First-principles data

formula & symmetry & theory & result \\
\hline
rhombohedral GaSiTe & #166 & r2SCAN+rVV10 & first-neighbor distance r(Ga–Si) 2.39 Å; first-neighbor distance r(Ga–Te) 2.64 Å \\
tetragonal TiRh5Zn2 & #139 & r2SCAN & first-neighbor distance r(Rh–Zn) 2.61 Å; NN Rh–Rh separation 2.67 Å; first-neighbor distance r(Ti–Rh) 2.67 Å \\
hexagonal Y6Ir5Ga7 & #193 & r2SCAN & first-neighbor distance r(Ir–Ga) 2.65 Å; first-neighbor distance r(Y–Ir) 2.98 Å \\
tetragonal ErZnAsO & #129 & r2SCAN & first-neighbor distance r(Er–O) 2.22 Å; first-neighbor distance r(Zn–As) 2.53 Å \\
hexagonal Ti6Si2S & #189 & r2SCAN & first-neighbor distance r(Ti–S) 2.42 Å; first-neighbor distance r(Ti–Si) 2.56 Å \\
triclinic RbAg2FeF8 & #2 & r2SCAN+U & first-neighbor distance r(Fe–F) 1.93 Å; first-neighbor distance r(Ag–F) 2.00 Å; first-neighbor distance r(Rb–F) 2.67 Å \\
NaZn5 & P6/mmm & r2SCAN & NN Zn–Zn separation 2.59 Å; first-neighbor distance r(Na–Zn) 3.02 Å \\
rhombohedral Y3Rh4In & #166 & r2SCAN & first-neighbor distance r(Y–Rh) 2.81 Å; first-neighbor distance r(Rh–In) 2.88 Å \\